{"formula": "BaB2SiSe6", "sg": "P1, #1", "case": "neutral vacancy on the selenium sublattice (site 4 of 6), 30-atom cell, chemical potentials of the pure elements", "xc": "WC", "remark": "doubtful: it includes the strain energy of another functional's geometry", "energy of formation [eV]": 2.2}
{"formula": "In3Ga4AlAs8", "sg": "Amm2, #38", "case": "neutral vacancy on the indium sublattice (site 2 of 3), 32-atom cell, chemical potentials of the pure elements", "xc": "WC", "remark": "doubtful: it includes the strain energy of another functional's geometry", "energy of formation [eV]": 2.8}
{"formula": "TaRu3B", "sg": "Pm-3m, #221", "case": "neutral tantalum self-interstitial, 40-atom cell, chemical potentials of the pure elements", "xc": "SG4", "remark": "doubtful: it includes the strain energy of another functional's geometry", "energy of formation [eV]": 4.8}
{"formula": "WCrMn4", "sg": "F-43m, #216", "case": "neutral chromium-on-tungsten antisite, 24-atom cell, chemical potentials of the pure elements", "xc": "r²SCAN+rVV10", "remark": "doubtful: the cells may differ in a second way, such as a distortion that only some of them made, so their differences needn't come from the stated change", "energy of formation [eV]": 0.9}
{"formula": "HgZn3Se3Te", "sg": "P3m1, #156", "case": "neutral vacancy on the tellurium sublattice, 32-atom cell, chemical potentials of the pure elements", "xc": "MACE-MPA-0 (machine-learned potential)", "energy of formation [eV]": 0.3}
{"formula": "GeSi5C5Sn", "sg": "P2, #3", "case": "neutral vacancy on the carbon sublattice (site 2 of 3), 24-atom cell, chemical potentials of the pure elements", "xc": "PBEsol", "energy of formation [eV]": 1.0}
{"formula": "MgRh2PdB", "sg": "P4/mmm, #123", "case": "neutral magnesium-on-rhodium antisite, 30-atom cell, chemical potentials of the pure elements", "xc": "BEEF-vdW", "remark": "doubtful: it includes the strain energy of another functional's geometry", "energy of formation [eV]": -0.3}
{"formula": "TaRuB", "sg": "Pmma, #51", "case": "neutral vacancy on the boron sublattice (9-fold site), 36-atom cell, chemical potentials of the pure elements", "xc": "MACE-MPA-0 (machine-learned potential)", "energy of formation [eV]": 2.2}
{"formula": "Nb3Mn8Ir", "sg": "P3m1, #156", "case": "neutral niobium-on-manganese antisite (site 1 of 4), 36-atom cell, chemical potentials of the pure elements", "xc": "MACE-MPA-0 (machine-learned potential)", "energy of formation [eV]": 0.9}
{"formula": "Cu2RhSe4", "sg": "P2/m, #10", "case": "neutral nitrogen in an interstitial position, 28-atom cell, chemical potentials of the pure elements", "xc": "PET-OMat-S (machine-learned potential)", "energy of formation [eV]": 2.4}
{"formula": "Ti4O", "sg": "Pmmm, #47", "case": "neutral vacancy on the oxygen sublattice (site 1 of 3), 30-site supercell, μ_Ti at the Ti-rich limit", "xc": "LDA", "remark": "doubtful: it includes the strain energy of another functional's geometry", "energy of formation [eV]": 0.1}
{"formula": "Pd6Sn2P", "sg": "P31m, #157", "case": "neutral carbon in an interstitial position, 27-atom cell, chemical potentials of the pure elements", "xc": "optB88-vdW", "remark": "doubtful: it includes the strain energy of another functional's geometry", "energy of formation [eV]": 3.8}
{"formula": "Ta3Mo", "sg": "P-1, #2", "case": "neutral vacancy on the tantalum sublattice (site 3 of 3), 32-site supercell, μ_Ta at the Ta-rich limit", "xc": "AM05", "remark": "doubtful: it includes the strain energy of another functional's geometry", "energy of formation [eV]": 3.9}
{"formula": "Sc4Ga3Si", "sg": "Pmm2, #25", "case": "neutral vacancy on the silicon sublattice, 32-atom cell, chemical potentials of the pure elements", "xc": "PBEsol", "energy of formation [eV]": 2.8}
{"formula": "Hf2Ta2C3N", "sg": "Pmmm", "case": "neutral Ta-on-Hf antisite (next to 4 C and 2 N), 32-atom cell, from the pure elements", "xc": "PBEsol", "energy of formation [eV]": 1.1}
{"formula": "Pd3Ni3Ag2Sn4", "sg": "P2/m, #10", "case": "neutral vacancy on the tin sublattice (site 2 of 2), 24-atom cell, chemical potentials of the pure elements", "xc": "PET-OMat-S (machine-learned potential)", "energy of formation [eV]": 1.7}